Crystal, Space group, Case, Theory, Remark, ΔE_sub [eV]
GeSi₃O₈, #5, "Sn_{Si} (site 1 of 2), sublattice concentration 1/6", DFT (LDA), doubtful: it includes the strain energy of another functional's geometry, 5.24
WMoSe₂S₂, #187, "vanadium dopant on a W site, sublattice concentration 1/4", rev-vdW-DF2, -, -0.32
SiGe, #11, "Bi_{Ge} (next to 3 Ge and 1 Si), +2% biaxial strain in the (001) plane (cubic {110}), 1 in 16 substituted", PET-OMat-S (machine-learned potential), -, 1.20
GeSb₂Te₄, #166, "Sn_{Sb}, sublattice concentration 1/8", DFT (r2SCAN), doubtful: it includes the strain energy of another functional's geometry, -0.38
HfZrC₂, #166, "N_{C}, sublattice concentration 1/14", PET-OMat-S (machine-learned potential), -, -2.30
AlBN₂, #115, "In_{Al}, sublattice concentration 1/8", DFT (r2SCAN), doubtful, 4.93
molybdenite (MoS₂), #194, "Ta_{Mo}, sublattice concentration 1/8", DFT (LDA), doubtful: it includes the strain energy of another functional's geometry, -0.45
cubic ReO₃, #221, "Cl_{O}, sublattice concentration 1/24", DFT-PBE, doubtful: it includes the strain energy of another functional's geometry, 3.09
TiAu₄, #12, "Nb_{Ti}, sublattice concentration 1/6", DFT-PBEsol, doubtful: it includes the strain energy of another functional's geometry, 1.38
PdNiZn₂, #47, "Cd_{Pd}, sublattice concentration 1/8", DFT-PBE, -, 1.46
Ti₅Ga₄, #193, "Ge_{Ga} (9-fold site), sublattice concentration 1/16", DFT-PBEsol, -, -0.74
WMo3S8, Pmm2, "Se substituting for S (site 1 of 4), 1 in 16", MACE-MPA-0+D3(BJ) (machine-learned potential), -, 0.53